Calculated properties

(100)-oriented yttrium molybdate surface in Pba2, orthorhombic by the study of adsorption in HSE06+D4 (starting from r2SCAN's structures) -> H adsorption energy (HSE06+D4) 0.45 eV
Sr2Pd3Sb3 in Immm, (001) surface by the study of adsorption in HSE06+D4 (starting from r2SCAN's structures) (remark: on one of two sides that nearly tie) -> H adsorption energy (HSE06+D4) 0.16 eV, difference in adsorption energies (H minus CO) at the HSE06-D4 level 0.64 eV
(001)-oriented intermetallic LaMgNi<sub>2</sub> surface in Pnma, orthorhombic by the study of adsorption in HSE06+D4 (starting from r2SCAN's structures) -> H adsorption energy (HSE06+D4) -0.66 eV, S adsorption energy (HSE06+D4) -2.64 eV, hydrogen adsorption energy minus sulfur adsorption energy using HSE06 with the D4 dispersion correction 1.98 eV
BiRhSe in P213, (100) surface by the study of adsorption in HSE06+D4 (starting from r2SCAN+rVV10's structures) (remark: at this coverage) -> H adsorption energy (HSE06+D4) -0.18 eV
(001)-oriented As2 Cu1 Ga3 Se2 surface in P-4m2, tetragonal by the study of adsorption in HSE06+D4 (starting from r2SCAN's structures) -> H adsorption energy (HSE06+D4) 1.40 eV
Rh<sub>2</sub>AlSi<sub>2</sub> (rhodium aluminum silicide) in P-3m1, trigonal, (01-11) slab by the study of adsorption in HSE06+D4 (starting from r2SCAN's structures) -> H adsorption energy (HSE06+D4) -0.29 eV, adsorption energy E<sub>ads</sub> of CO calculated using HSE06 with the D4 dispersion correction -1.05 eV, difference in adsorption energies (H minus CO) at the HSE06-D4 level 0.76 eV
(0001)-oriented Zr<sub>3</sub>InC<sub>2</sub> MAX phase surface by the study of adsorption in HSE06+D4 (starting from r2SCAN's structures) -> H adsorption energy (HSE06+D4) -1.62 eV
SmCoB (samarium cobalt boride) in P4/nmm, tetragonal, (001) slab by the study of adsorption in HSE06+D4 (starting from r2SCAN's structures) -> H adsorption energy (HSE06+D4) -0.81 eV, N adsorption energy (HSE06+D4) -2.48 eV, hydrogen adsorption energy minus nitrogen adsorption energy using HSE06 with the D4 dispersion correction 1.66 eV
(10-14)-oriented ordered Hf<sub>0.5</sub>Ti<sub>0.5</sub>C surface in R-3m, rhombohedral by the study of adsorption in HSE06+D4 (starting from r2SCAN's structures) -> H adsorption energy (HSE06+D4) -0.80 eV, S adsorption energy (HSE06+D4) -1.58 eV, hydrogen adsorption energy minus sulfur adsorption energy using HSE06 with the D4 dispersion correction 0.78 eV
Li<sub>3</sub>Pt<sub>3</sub>As<sub>2</sub> (lithium platinum arsenide) in Cmcm, orthorhombic, (110) slab by the study of adsorption in HSE06+D4 (starting from r2SCAN's structures) -> H adsorption energy (HSE06+D4) -0.68 eV, S adsorption energy (HSE06+D4) -1.55 eV, hydrogen adsorption energy minus sulfur adsorption energy using HSE06 with the D4 dispersion correction 0.87 eV
(001)-oriented intermetallic Ca<sub>2</sub>Ni<sub>2</sub>Cu surface in Immm, orthorhombic by the study of adsorption in HSE06+D4 (starting from r2SCAN's structures) -> H adsorption energy (HSE06+D4) -0.84 eV, adsorption energy E<sub>ads</sub> of CO calculated using HSE06 with the D4 dispersion correction -2.40 eV, difference in adsorption energies (H minus CO) at the HSE06-D4 level 1.56 eV
(100)-oriented As3 Ge1 Li5 surface in C2/c, monoclinic by the study of adsorption in HSE06+D4 (starting from r2SCAN's structures) (remark: at this coverage) -> H adsorption energy (HSE06+D4) -0.01 eV, hydrogen adsorption energy minus sulfur adsorption energy using HSE06 with the D4 dispersion correction 0.58 eV
(01-12)-oriented magnesium carbodiimide surface in R-3m, rhombohedral by the study of adsorption in HSE06+D4 (starting from r2SCAN's structures) -> H adsorption energy (HSE06+D4) 1.63 eV
Zr5C4 in R-3m, (0001) surface by the study of adsorption in HSE06+D4 (starting from r2SCAN's structures) -> H adsorption energy (HSE06+D4) -1.39 eV, Cl adsorption energy (HSE06+D4) -3.20 eV, hydrogen adsorption energy minus chlorine adsorption energy using HSE06 with the D4 dispersion correction 1.82 eV
Na<sub>3</sub>Pd<sub>20</sub>P<sub>6</sub> (sodium palladium phosphide) in Fm-3m, cubic, (111) slab by the study of adsorption in HSE06+D4 (starting from r2SCAN's structures) -> H adsorption energy (HSE06+D4) -0.69 eV, S adsorption energy (HSE06+D4) -1.70 eV, hydrogen adsorption energy minus sulfur adsorption energy using HSE06 with the D4 dispersion correction 1.01 eV
HgCdTeSe in R3m, (11-20) surface by the study of adsorption in HSE06+D4 (starting from r2SCAN+rVV10's structures) (remark: at this coverage) -> H adsorption energy (HSE06+D4) 1.21 eV
(10-10)-oriented Nb<sub>2</sub>AlC MAX phase surface by the study of adsorption in HSE06+D4 (starting from r2SCAN's structures) -> H adsorption energy (HSE06+D4) -0.75 eV
(10-10)-oriented dirubidium disulfide surface in P-62m, hexagonal by the study of adsorption in HSE06+D4 (starting from r2SCAN+rVV10's structures) -> H adsorption energy (HSE06+D4) 0.48 eV
Ti<sub>4</sub>In<sub>2</sub>C (titanium indium carbide) in Pnnm, orthorhombic, (010) slab by the study of adsorption in HSE06+D4 (starting from r2SCAN's structures) -> H adsorption energy (HSE06+D4) -0.92 eV
Zr<sub>5</sub>TaC<sub>6</sub> (zirconium tantalum carbide) in C2/m, monoclinic, (10-1) slab by the study of adsorption in HSE06+D4 (starting from r2SCAN's structures) -> H adsorption energy (HSE06+D4) -0.54 eV, adsorption energy E<sub>ads</sub> of OH calculated using HSE06 with the D4 dispersion correction -0.18 eV, difference in adsorption energies (H minus OH) at the HSE06-D4 level -0.37 eV
Nb2GaC MAX phase in P63/mmc, (0001) surface by the study of adsorption in HSE06+D4 (starting from r2SCAN's structures) -> H adsorption energy (HSE06+D4) -1.45 eV
Sc<sub>2</sub>In<sub>4</sub>O<sub>9</sub> (scandium indium oxide) in P-3c1, trigonal, (01-12) slab by the study of adsorption in HSE06+D4 (starting from r2SCAN's structures) -> H adsorption energy (HSE06+D4) -0.001 eV
(110)-oriented Co1 N2 O1 Sr3 surface in P4/mmm, tetragonal by the study of adsorption in HSE06+D4 (starting from r2SCAN's structures) -> H adsorption energy (HSE06+D4) -1.52 eV
As2Te2Se in R-3m, (0001) surface by the study of adsorption in HSE06+D4 (starting from r2SCAN+rVV10's structures) -> H adsorption energy (HSE06+D4) 1.21 eV